Calculated properties

When Ba3P3O10Cl [Pca21] (on the r2SCAN structure) is calculated with CAM-B3LYP, the theoretical min. direct gap is 10.10 eV.
We ran PBE on hcp dysprosium [P63/mmc, No. 194] and found that its elastic stiffness constant C33 is 83.1 GPa, its elastic stiffness constant C44 is 25.3 GPa and its elastic stiffness constant C66 is 25.3 GPa. In the lab, it shows a C33 of 78 GPa (α, hcp, 300 K), a C44 of 24.3 GPa (single crystal) and a C66 of 26.4 GPa (hexagonal, single crystal, 4.2 K).